GaMe3 adsorbed on GaN(0001), with three F for every four top Ga atoms, coverage 0.95 per nm², reacted: split into GaC2H6 (on F and Ga) and CH3 (on Ga), 1 Ga-C bond opened
functional: RPBE-D3//r2SCAN+rVV10
remark: not checked against measurements; the slab has an unscreened polarization field; other products may be lower
adsorption energy with surface reaction, referenced to the gas-phase molecule (exothermic negative): -2.93 eV